Cu2Cd Laves phase (space group P6_3/mmc) by r²SCAN => calculated density 9.29 g cm⁻³, energy above the convex hull of competing phases 8 meV per atom, E_coh 2.95 eV atom⁻¹, density of states at the Fermi level 0.34 per eV per atom
MgCuGa (space group Cmcm) by r²SCAN => calculated density 5.73 g cm⁻³, energy above the convex hull of competing phases -14 meV per atom, E_coh 3.04 eV atom⁻¹, density of states at the Fermi level 0.19 per eV per atom
CaBeF4 (space group I4_1/a) by r²SCAN => calculated density 3.20 g cm⁻³, energy above the convex hull of competing phases 12 meV per atom, E_coh 5.46 eV atom⁻¹
Th2CN (space group I4_1/amd) by GGA-PBE => calculated density 11.08 g cm⁻³, energy above the convex hull of competing phases -6 meV per atom, E_coh 7.36 eV atom⁻¹, density of states at the Fermi level 0.40 per eV per atom